Simulation summary

a-SiO2 slab with 4.1 surface OH per nm², MoO2Cl2 adsorbed on a full inhibitor layer of ethanol (bound by EtOH + OH* → C2H5O* + H2O; 3.4 per nm²), less one molecule per cell,, 1.45 nm² surface unit cell, gas-phase pressure of 10 Pa | transition-state theory on HSE06-D3(BJ)//r²SCAN+rVV10 (remark: not checked against measurements; one patch of a glass that a learned potential made; the slab has a lower form; with estimated vibrations) | log10 of the equilibrium fractional coverage by the intact molecule, ignoring reactions (400 °C): -7.8
Cu2O(100) slab with 5.6 bridge-bonded OH per nm² (native Cu oxide model), bis(ethylcyclopentadienyl)ruthenium adsorbed, 1.43 nm² surface unit cell, gas-phase pressure of 10 Pa | transition-state theory on HSE06-D3(BJ)//r²SCAN+rVV10 (remark: not checked against measurements) | log10 of the equilibrium fractional coverage by the intact molecule, ignoring reactions (250 °C): -2.5
bare (0001) face of ruthenium, tetrakis(dimethylamido)hafnium adsorbed on a full inhibitor layer of HCOOH (bound by HCOOH → CHO2* + ½ H2; 7.6 per nm²), less one molecule per cell,, 1.57 nm² surface unit cell, gas-phase pressure of 10 Pa | transition-state theory on rev-vdW-DF2//r²SCAN+rVV10 (remark: not checked against measurements; with estimated vibrations) | log10 of the equilibrium fractional coverage by the intact molecule, ignoring reactions (250 °C): -8.6
a-Al2O3 slab with 7.2 surface OH per nm², MoO2Cl2 adsorbed on a full inhibitor layer of (dimethylamino)trimethylsilane (bound by SiMe3(NMe2) + H* → SiC3H9* + C2H7N; 2.7 per nm²), less one molecule per cell,, 1.11 nm² surface unit cell, gas-phase pressure of 10 Pa | transition-state theory on HSE06-D3(BJ)//r²SCAN+rVV10 (remark: not checked against measurements; one patch of a glass that a learned potential made; the slab has a lower form; with estimated vibrations) | log10 of the equilibrium fractional coverage by the intact molecule, ignoring reactions (400 °C): -1.4